DFT results

rs-MgO (16-f.u. supercell, 4 Mg replaced with Be), (001) epilayer with 0% biaxial strain, single SQS realization, P1 symmetry, pseudocubic lattice constants a ≤ b by PBEsol on r²SCAN+rVV10 geometries (remark: not checked against measurements) -> mean Z*_aa(Be) 1.85 e, mean Be BEC along b 1.87 e, average dynamical effective charge of beryllium in the c direction 1.82 e, mean Z*_aa(Mg) 1.97 e, mean Mg BEC along b 1.98 e, average dynamical effective charge of magnesium in the c direction 1.98 e